Simulation summary

- Nd1 Ni2 O6 Sb1 in #146: r2SCAN+U+rVV10 ΔHf -2.0 eV atom⁻¹
- Cu2 O6 Rh1 Ti1 in #34: r2SCAN meta-GGA ΔHf -1.5 eV atom⁻¹
- Li1 P1 Sc1 in #189: r2SCAN meta-GGA ΔHf -1.1 eV atom⁻¹
- Mg3 N3 Sc1 in #166: r2SCAN meta-GGA ΔHf -1.2 eV atom⁻¹